Simulation summary

| formula | symmetry | case | functional | result |
|---|---|---|---|---|
| ZnMnTe₂ | R3̄m | +2.4% uniaxial strain along [0001] | DFT-PBEsol | mean transverse strain -1.019 % |
| NbRuSe₄ | P6̄m2 | - | DFT-PBE | calculated band gap 0.00 eV |